First-principles data

## post-reaction complex for the gas-phase ligand metathesis TaH2(CH3)Cl2 + SiH4 → TaH3Cl2 + SiH3CH3, singlet
PW6B95-D3(BJ)//ωB97X-D3(BJ) results
remark: not checked against measurements
enthalpy at 298 K relative to the separated reactants: -38.8 kJ/mol

## product complex of the gas-phase silylation Ta((CH3)3CN)(N(CH3)2)3 + SiHCl3 → Ta((CH3)3CN)(N(CH3)2)2(SiCl3) + HN(CH3)2, singlet
PW6B95-D3(BJ)//ωB97X-D3(BJ) results
remark: not checked against measurements
enthalpy at 298 K relative to the separated reactants: -48.6 kJ/mol

## the product complex of the gas-phase ligand exchange HfHCl3 + SiH4 → HfH2Cl2 + SiH3Cl, singlet
PBE0-D3(BJ)//ωB97X-D3(BJ) results
remark: not checked against measurements
enthalpy at 298 K relative to the separated reactants: 91.2 kJ/mol

## reactant-side complex (gas-phase protolysis, RhCl(CO)2 + CH3SH → Rh(CH3S)(CO)2 + HCl), singlet
ωB97M-V//ωB97X-D3(BJ) results
remark: not checked against measurements
enthalpy at 298 K relative to the separated reactants: -131.7 kJ/mol

## encounter complex for gas-phase conversion of Ni(C2H5)Cl and Zn(C2H5)2 into Ni(C2H5)2 and Zn(C2H5)Cl by ligand exchange, singlet
ωB97M-V//ωB97X-D3(BJ) results
remark: not checked against measurements
enthalpy at 298 K relative to the separated reactants: -68.2 kJ/mol

## the reactant complex of the gas-phase ligand exchange SiH2I2 + Al(CH3)2Cl → SiHClI2 + AlH(CH3)2, singlet
PBE0-D3(BJ)//ωB97X-D3(BJ) results
remark: not checked against measurements
enthalpy at 298 K relative to the separated reactants: -35.5 kJ/mol

## reactant-side complex (gas-phase protolysis, Ta(NH2)3F2 + NH3 → Ta(NH2)4F + HF), singlet
ωB97M-V//ωB97X-D3(BJ) results
remark: not checked against measurements
enthalpy at 298 K relative to the separated reactants: -57.8 kJ/mol

## product-side complex in the gas-phase protolytic ligand exchange Rh(CH2CHCH2)(CO)2 + CH3SH → Rh(CH3S)(CO)2 + CH3CHCH2, singlet
PW6B95-D3(BJ)//ωB97X-D3(BJ) results
remark: not checked against measurements
enthalpy at 298 K relative to the separated reactants: -54.7 kJ/mol

## reactant-side complex (gas-phase protolysis, RuF5 + CH3OH → Ru(CH3O)F4 + HF), quartet
PBE0-D3(BJ)//ωB97X-D3(BJ) results
remark: not checked against measurements
enthalpy at 298 K relative to the separated reactants: -156.5 kJ/mol

## product complex of the gas-phase ligand exchange Sc(Me-amd)Cp2 + SiH2Cl2 → ScCp2Cl + SiH2ClN(C(CH3)(NCH3))(CH3), singlet; Me-amd: N,N'-dimethylacetamidinate
PW6B95-D3(BJ)//ωB97X-D3(BJ) results
remark: not checked against measurements
enthalpy at 298 K relative to the separated reactants: -68.7 kJ/mol

## reactant-side complex (gas-phase protolysis, Sc(NH2)Br2 + NH3 → Sc(NH2)2Br + HBr), singlet
PW6B95-D3(BJ)//ωB97X-D3(BJ) results
remark: not checked against measurements
enthalpy at 298 K relative to the separated reactants: -130.9 kJ/mol

## the reactant complex of the gas-phase addition MoO2(acac)2 + BCl3 → MoO(BCl2O)(acac)2Cl, singlet; acac: acetylacetonate
ωB97M-V//ωB97X-D3(BJ) (ωB97X-V for some structures) results
remark: not checked against measurements
enthalpy at 298 K relative to the separated reactants: -81.1 kJ/mol

## product adduct of the vapor-phase abstraction step Al(CH3)2Cl + NH2 → Al(CH2)(CH3)Cl + NH3, doublet
PBE0-D3(BJ)//ωB97X-D3(BJ) results
remark: not checked against measurements
enthalpy at 298 K relative to the separated reactants: -145.5 kJ/mol

## reactant complex (RC) for Al(CH3)2Cl + (CH3)2NNH2 → Al(CH3N(CH3)NH)(CH3)Cl + CH4 (protolysis, gas phase), singlet
ωB97M-V//ωB97X-D3(BJ) results
remark: not checked against measurements
enthalpy at 298 K relative to the separated reactants: -133.3 kJ/mol

## intermediate complex in the ligand exchange Mo(CH3)2Cl2 + Al(CH3)3 → Mo(CH3)3Cl + Al(CH3)2Cl in the gas phase, triplet, with both the old and the new bonds
ωB97M-V//ωB97X-D3(BJ) results
remark: not checked against measurements
enthalpy at 298 K relative to the separated reactants: -76.7 kJ/mol

## post-reaction complex for the gas-phase ligand metathesis TaH2(CH3O)3 + AlH3 → TaH3(CH3O)2 + AlH2(CH3O), singlet
PBE0-D3(BJ)//ωB97X-D3(BJ) results
remark: not checked against measurements
enthalpy at 298 K relative to the separated reactants: -166.2 kJ/mol